[MACE-MPA-0 (machine-learned potential)] Ag1 Au3 (space group No. 12), (010) slab, slab thickness = 7.2 Å: γ_surf = 0.88 J/m^2
[optB88-vdW] Cd1 Co1 Ir1 Si1 (space group No. 99), (110) slab, slab thickness = 6.0 Å (remark: doubtful: it includes the strain energy of another functional's geometry): γ_surf = 1.76 J/m^2
[revPBE] Pb1 S1 Se1 Sn1 (space group No. 160), (11-20) slab, slab thickness = 8.4 Å (remark: doubtful: it includes the strain energy of another functional's geometry): γ_surf = 0.09 J/m^2
[SevenNet-0 (machine-learned potential)] CdHgSSe (space group R3m), (11-20) surface, 6.5 Å film: γ_surf = 0.24 J/m^2